Computed values

Task: estimate the CCSD(T)-corrected RPA+rSE//r2SCAN+rVV10 result for CH4 on amorphous SiO2 with 4.1 OH/nm² (intact molecule, surface coverage 0.69 nm^-2) (remark: this method missed its lab check; one small patch, and a learned potential made the glass; the surface is metastable, as it has a lower form).
Answer: adsorption energy E_ads (negative = exothermic) -0.18 eV

Task: estimate the HSE06-D3//r2SCAN+rVV10 result for hexafluoroacetylacetone (enol) adsorbed on Si(100)-(2×1), with one OH and one H on each dimer, and every OH on the same side of the row (intact molecule, surface coverage 0.85 nm^-2) (remark: not checked against measurements; at best metastable, as a reacted form is lower in r2SCAN+rVV10).
Answer: adsorption energy E_ads (negative = exothermic) -0.59 eV